formula	system	theory	remark	result
bare amorphous HfO2	reaction Ru(PhEt)(Et-chd) → Ru(PhEt)* + Et-chd (Ru(PhEt)(Et-chd) = (1-ethyl-1,4-cyclohexadiene)(ethylbenzene)ruthenium), 1.19 nm² cell, gas at 10 Pa	transition-state theory on ωB97M-V//r2SCAN+rVV10	not checked against measurements; one patch of a glass that a learned potential made	activation energy from the local Arrhenius slope for gaseous product desorption at 250 °C 0.93 eV; log10 of the rate coefficient for desorption of the gaseous product in s⁻¹ at 250 °C 7.9
amorphous SiO2 with a methylated surface, used as a model of SiOCH, having 2.8 Si-CH3 and 1.4 OH per square nanometer	reaction O-[C3H9Si]* + AlH3(NMe3) → O-AlH2(NMe3)* + [C3H9Si]H (AlH3(NMe3) = trihydrido(trimethylamine)aluminium) at a full inhibitor layer of (dimethylamino)trimethylsilane (bound by SiMe3(NMe2) + H* → SiC3H9* + C2H7N; 0.7 per nm²), 1.45 nm² cell, gas at 10 Pa	transition-state theory on r2SCAN+rVV10	not checked against measurements; an unconfirmed saddle; one patch of a glass that a learned potential made; the slab may have a lower form; with estimated vibrations	log10 of the net turnover frequency in s⁻¹ at 150 °C, neglecting competing reactions -6.8; log10 of the net turnover frequency in s⁻¹ at 250 °C, neglecting competing reactions -5.9; log10 of the net turnover frequency in s⁻¹ at 350 °C, neglecting competing reactions -5.2
clean TiN(100) surface	RuO4 adsorbed on a full inhibitor layer of methanesulfonic acid (bound by MeSO3H → CH3SO3* + ½ H2; 5.6 per nm²), 1.78 nm² cell	transition-state theory on optB88-vdW//r2SCAN+rVV10	not checked against measurements; its electronic state is in doubt; the adsorbed precursor is ionized, so this holds only at about one per cell; with estimated vibrations	Arrhenius activation energy of molecular desorption at 250 °C 0.64 eV; log10[k_des,mol (s⁻¹)] at 150 °C 7.8; log10[k_des,mol (s⁻¹)] at 250 °C 9.2; log10[k_des,mol (s⁻¹)] at 350 °C 10.2
bare W(110)	reaction MoO2Br2 → MoO2Br* + Br* at a full inhibitor layer of (dimethylamino)trimethylsilane (bound by SiMe3(NMe2) → SiC5H14N* + ½ H2; 2.0 per nm²), less one molecule per cell,, 1.48 nm² cell	rev-vdW-DF2//r2SCAN+rVV10	not checked against measurements	ΔE_TS (vs. separated reactants) -4.74 eV; increase in TS energy caused by the inhibitor, relative to the uninhibited surface, each at its best site 0.29 eV; energy change of reaction from isolated reactants to adsorbed products -5.07 eV